HSE06-D3(BJ)//r²SCAN+rVV10 run on OH-terminated amorphous SiO₂ (4.1 OH nm⁻²), etch step (*O)2SiCl2 + HCl(g) + H2O(g) → (*O)SiCl3 + *OH + H2O(g) (HCl breaking the Si-O back bond, with H2O as the proton's relay; once the site has reacted with 1 HCl), fourfold-coordinated Si, initially 1.60/1.61 Å from its O neighbors and 2.02/2.04 Å from its Cl neighbors, 1.61 Å bond dissociates, 1.45 nm² simulation cell (remark: not checked against measurements; a proton is already shared or passed in the adsorbed state; one patch of a glass that a learned potential made; one site of one small amorphous model; the surface is metastable, as it has a lower form) finished: co-adsorption energy of both molecules before reaction (negative if bound) = -1.20 eV